First-principles data

r2SCAN gives Ag1 Eu1 F1 Se1 [P4/nmm, tetragonal] a lowest optical phonon frequency at Γ (imaginary shown as negative) of 41.35 cm^-1.
r2SCAN predicts that As6 Ba1 Ca8 [R-3, rhombohedral] has a lowest optical phonon frequency at Γ (imaginary shown as negative) of 68.94 cm^-1.
r2SCAN gives ScAlN2 [P4/mmm] (at 1.5 GPa) a lowest optical phonon frequency at Γ (imaginary shown as negative) of 158.9 cm^-1.
LDA gives SnPbSi2S6 [P312] a lowest optical phonon frequency at Γ (imaginary shown as negative) of 33.85 cm^-1.
r2SCAN predicts that Ba1 Cd1 In3 [I-4m2, tetragonal] (-1% uniaxial strain along [100]) has a lowest optical phonon frequency at Γ (imaginary shown as negative) of 32.26 cm^-1.
HSE06 predicts that Fe1 Ga1 Mn1 Ni1 [F-43m, cubic] (at 10 GPa) (remark: doubtful: the run may have ended in a false, metastable or unconverged electronic or spin state) has a lowest optical phonon frequency at Γ (imaginary shown as negative) of -99.70 cm^-1.
PET-MAD-S 1.6 (machine-learned potential) predicts that stannite Cu2ZnGeS4 [I-42m] has a lowest optical phonon frequency at Γ (imaginary shown as negative) of 78.79 cm^-1.
PET-MAD-S 1.6+D3(BJ) (machine-learned potential) gives LiLuOS [P4/nmm] a lowest optical phonon frequency at Γ (imaginary shown as negative) of 54.64 cm^-1, an average κ_L at room temperature of 9.045 W/m·K, an in-plane (⊥ c) lattice thermal conductivity at room temperature of 11.68 W/m·K, a κ_L along the c axis at room temperature of 3.769 W/m·K and a mean phonon thermal conductivity κ_ph at room temperature, excluding phonon-isotope scattering of 9.286 W/m·K.
PET-OMat-S (machine-learned potential) gives HfZrCuZn [P4mm] a lowest optical phonon frequency at Γ (imaginary shown as negative) of 102.5 cm^-1.
r2SCAN+D3(BJ) predicts that Hf1 Se2 Te2 Zr1 [P-3m1, trigonal] (-0.5% biaxial strain in the (0001) plane) has a lowest optical phonon frequency at Γ (imaginary shown as negative) of 21.65 cm^-1.
PBEsol predicts that Pd1 Ru4 Si5 [P4/mmm, tetragonal] has a lowest optical phonon frequency at Γ (imaginary shown as negative) of 58.04 cm^-1.
PBEsol gives Au2AgIn [C2/m] a lowest optical phonon frequency at Γ (imaginary shown as negative) of 62.63 cm^-1, a λ_ep of 0.418 and an electronic mean free path ℓ at room temperature of 12.33 nm.